Crystal & Symmetry & Theory & Formation energy from the elements [eV/atom] \\
\hline
Li₂NdAlO₄ & I4̄2m, #121 & DFT-HSE06 & -2.84 \\
Re5RuN2 & Pmc21 & DFT-r2SCAN & -0.07 \\
RbCuZrS₃ & Cmcm, #63 & DFT-r2SCAN & -1.49 \\
Ba₂AuBi & Fm3̄m, #225 & r2SCAN+rVV10 & -1.03 \\